Crystal & Theory & Remark & Work function of the separated electrode [eV] & Work of separation W$_{sep}$ without relaxation [J/m^2] \\
\hline
Ga$_3$Cu/amorphous Al$_2$O$_3$ gate stack & r2SCAN meta-GGA & a learned potential made the glass & 4.244 & 0.662 \\
largely disordered LuMo/amorphous HfO$_2$ gate stack & r2SCAN meta-GGA & a learned potential made the glass & 3.283 & 4.240 \\